Computed values

Formula; Space group; Functional; Calculated band-gap energy [eV]
MnGaAm2O6; P21/c, no. 14; r²SCAN+U; 0.3